r²SCAN run on Al₇Mn₂ (space group C2/m) finished: E_f = -0.17 eV per atom
HSE run on BaMgF₂ (space group R3̄m) finished: calculated band gap Eg = 0.00 eV
HSE run on Ba4Hf3O10 (space group I4/mmm), -3% uniaxial strain along [001] (remark: doubtful: two programs disagree under PBEsol) finished: energy difference ΔE with respect to the unstrained lattice = 10.93 meV per atom
HSE run on MnNiSb₂ (space group P3̄m1) (remark: not the ground state) finished: E_f = -0.27 eV per atom
HSE run on AgPtAu₆ (space group I4/mmm) finished: calculated band gap Eg = 0.00 eV
r²SCAN run on RbVBr₆ (space group F4̄3m) finished: median of the energy distribution of optical transitions = 1.477 eV
EAM (force field) run on Ti₂Mo₅ (space group R3̄m) finished: elastic constant C44 = 88.71 GPa, Poisson's ratio (Voigt–Reuss–Hill average) = 0.291, longitudinal wave velocity of the polycrystalline aggregate = 6.192 km/s, shear sound speed (polycrystalline) = 3.360 km/s, Debye temperature from elastic wave velocities = 441.6 K
HSE run on monoclinic aluminum niobate (space group C2/m) (remark: doubtful) finished: electron band mass = 1.27 mₑ
r²SCAN run on IGZO (space group R3m), biaxial ε∥ = +1.5%, (112̄0) plane finished: (112̄0) out-of-plane strain = -1.485 %
HSE run on Cs₆RbKAu₄P₄ (space group Cm) finished: calculated direct gap Eg,dir = 1.377 eV, hole effective mass mh* harmonically averaged over directions = 1.115 mₑ
rVV10 run on ZrTeFI (space group P1) finished: hole effective mass mh* harmonically averaged over directions = 0.723 mₑ, Voigt–Reuss–Hill shear modulus = 16.09 GPa, modulus of elasticity (Hill average) = 42.04 GPa, max. Γ phonon freq. (computed cell) = 352.4 cm^-1, relative energy vs. the R3m ordering with 40% heteroatomic pairs = 10.70 meV per atom, Poisson's ratio (Voigt–Reuss–Hill average) = 0.307
PBEsol+DMFT run on FeNi7B4 (space group Cmm2) finished: long-time d-shell moment in the paramagnet (maximum over sites) = 0.997 μB, max. d-shell μ_inst = 1.968 μB, quasiparticle mass enhancement = 1.743
HSE run on MgCd3S3Se (space group Pmmm), -0.75% biaxial strain in the (100) plane finished: maximum distance from S to its first-shell neighbors = 2.769 Å, (100) out-of-plane strain = 0.606 %
GGA-PBEsol run on Sc₃In₃Sb₂Te₄ (space group P1̄) finished: density of electronic states g(E) within roughly 0.4 eV on either side of the Fermi level = 0.348 states/eV per atom
HISS+SOC run on MgCdZn₂Se₂S₂ (space group Cm) finished: electron band mass = 0.19 mₑ
GGA-PBEsol run on MgAg₅ (space group P6̄2m) finished: E_f = -0.11 eV per atom
MACE-MPA-0 (machine-learned potential) run on WRu2Ni (space group P4/mmm) finished: elastic constant C44 = 172.2 GPa, Poisson's ratio (Voigt–Reuss–Hill average) = 0.301, longitudinal wave velocity of the polycrystalline aggregate = 6.116 km/s, shear sound speed (polycrystalline) = 3.261 km/s, Debye temperature from elastic wave velocities = 455.2 K
optB88-vdW run on Y₄IrTe₃ (space group Cmmm), Imma ordering (remark: doubtful: it includes the strain energy of another functional's geometry) finished: ΔE relative to the Cmmm configuration = -0.032 meV per atom
AM05 run on LaZn₂GaAl (space group Imm2) (remark: doubtful: it includes the strain energy of another functional's geometry) finished: E_f = -0.50 eV per atom
EAM (force field) run on Ti₃Co₅ (space group P4/mmm) finished: Voigt–Reuss–Hill shear modulus = 36.45 GPa, modulus of elasticity (Hill average) = 100.8 GPa, elastic constant C11 = 148.3 GPa, elastic constant C12 = 141.3 GPa, elastic constant C13 = 136.4 GPa, elastic constant C33 = 164.6 GPa
r²SCAN run on Ta₆W₅Nb (space group Immm), biaxial ε∥ = -1%, (001) plane finished: density of electronic states g(E) within roughly 0.4 eV on either side of the Fermi level = 0.829 states/eV per atom, energy difference ΔE with respect to the unstrained lattice = 3.905 meV per atom, avg. in-plane stress (+ = tension) = -3.583 GPa
GGA-PBEsol run on PtIr3Al4 (space group Im-3m) finished: density of electronic states g(E) within roughly 0.2 eV on either side of the Fermi level = 0.540 states/eV per atom
rev-vdW-DF2 run on WMo₂Se₄Te₂ (space group P6̄m2) finished: average volume per atom = 22.7 Å³/atom
HSE06+D3 run on Bi₃SbS₂Te₄ (space group R3m), under biaxial strain of -3.6% in the (0001) plane, other dimensions fixed finished: avg. NN distance rNN = 2.914 Å, min. Te–1NN distance = 2.966 Å, maximum distance from Te to its first-shell neighbors = 3.203 Å
SevenNet-l3i5 (machine-learned potential) run on Ti₂TaSn (space group P4₂/mmc), biaxial ε∥ = +2%, (001) plane finished: average volume per atom = 18.8 Å³/atom
HSE run on Gd2BiO2 (space group I4/mmm), +3% shear strain between [001] and [100] finished: calculated band gap Eg = 0.00 eV
rigid-ion Morse (force field) run on beta-cristobalite silica (space group I4̄2d) (remark: doubtful) finished: elastic constant C44 = 79.71 GPa, Poisson's ratio (Voigt–Reuss–Hill average) = 0.321, longitudinal wave velocity of the polycrystalline aggregate = 10.15 km/s, shear sound speed (polycrystalline) = 5.209 km/s, Debye temperature from elastic wave velocities = 675.4 K [experiment: SiO2 (amorphous): Poisson's ratio 0.17, Debye temperature 494 K (from elastic constants, Spectrosil fused silica, sound velocities); SiO2 (amorphous, fused quartz): transverse speed of sound 3764 m/s; SiO2 (quartz, P3121): longitudinal speed of sound 5970 m/s (mean over crystal orientations)]
r²SCAN run on Fe₄Co₃ (space group I4/mmm), at 16 GPa finished: calculated band gap Eg = 0.00 eV
r2SCAN+D3(BJ) run on Au3Cd2AsO6 (space group C2/m) finished: E_f = -0.85 eV per atom
rVV10 run on C17H22B10 (space group P-1), at 1.5 GPa (remark: without LO-TO splitting) finished: ω_max(Γ) = 3168 cm^-1
GGA-PBEsol run on Co₂Pt₂Ni (space group Imm2), biaxial ε∥ = -2.25%, (001) plane finished: density of electronic states g(E) within roughly 0.2 eV on either side of the Fermi level = 1.127 states/eV per atom, spin polarization ratio near the Fermi energy = -52.23 %, highest spin moment of any atom = 1.769 μB, energy difference ΔE with respect to the unstrained lattice = 14.44 meV per atom, avg. in-plane stress (+ = tension) = -8.241 GPa
r2SCAN+SOC run on Cu3IrIn8 (space group Pm-3m), at 4.5 GPa (remark: doubtful) finished: density of electronic states g(E) within roughly 0.4 eV on either side of the Fermi level = 0.393 states/eV per atom